crystal; case; theory; remark; isotropic hyperfine coupling constant of ¹⁷⁷Hf [MHz]; ¹⁷⁷Hf anisotropic hyperfine parameter b (A∥ = a + 2b) [MHz]
monoclinic HfO₂; Sn-H pair (Sn_Hf–Hᵢ), charge 0, spin 1/2, about C1 symmetry, nucleus: Hf with 7 O at 2.06 to 2.23 Å, 3.95 Å from the atom with the most spin; PBEsol on HSE06 geometries; "this charge is never the stable one; the isotropic part lacks core polarization"; 8.20; 0.83